DFT results

[r²SCAN] Ni, tungsten on a lattice site (W(Ni)), on 1 of 27 sublattice sites: spin polarization around the Fermi energy = -67.81 %, largest single-site spin moment (m_max) = 0.809 μB